Simulation summary

At the optB88-vdW//r2SCAN+rVV10 level, hexamethyldisilazane adsorbed on amorphous Si3N4 with 4.3 NH2 and 4.3 NH per nm² (1.16 nm² cell) (remark: not checked against measurements; one patch of a glass that a learned potential made; the slab has a lower form) shows an adsorption energy for molecular (undissociated) adsorption, negative if favourable of -1.00 eV.